Crystal & Symmetry & Theory & Remark & Formation energy [eV per atom] & observed \\
\hline
ordered Sc0.5In0.5N & C2/m & PBE & - & -0.76 & - \\
Cd11Ba & I41/amd & SevenNet-0 (machine-learned potential) & - & -0.17 & - \\
MoNbN2 & P-6m2 & PET-OMat-S (machine-learned potential) & - & -0.61 & - \\
HgCd2S2Se & P3m1 & PBEsol & - & -0.47 & - \\
ordered Mo0.5W0.5SiO4 & Immm & PBE & doubtful: it includes the strain energy of another functional's geometry & -2.17 & - \\
BiPt2Y2Sb & R3m & PBE & - & -1.13 & - \\
Zr3NbMo2N6 & Cm & PBEsol & - & -1.21 & - \\
NbWSe4 & Pmn21 & LDA & doubtful: it includes the strain energy of another functional's geometry & -0.62 & - \\
AlGaInAs3 & Pmm2 & LAK & doubtful: it includes the strain energy of another functional's geometry & -0.48 & - \\
Hf2AlRbS5O & Amm2 & PBE & - & -1.51 & - \\
ordered Ge0.5Sn1.5SiN4 & Pm & r2SCAN & doubtful: it includes the strain energy of another functional's geometry & -0.30 & - \\
3C-SiC & F-43m & PBE & doubtful: it includes the strain energy of another functional's geometry & -0.27 & formation enthalpy = -65.3 kJ/mol (β, cubic, 298 K) \\
RhRu3 & Pm-3m & PBE & - & 0.07 & - \\
SbAsTa2O8 & Pnn2 & r2SCAN & doubtful: it includes the strain energy of another functional's geometry & -2.39 & - \\
Ti2Nb2CN3 & I4/mmm & PBEsol & - & -1.42 & - \\
TaHfSi & Ima2 & rev-vdW-DF2 & doubtful: it includes the strain energy of another functional's geometry & -0.63 & - \\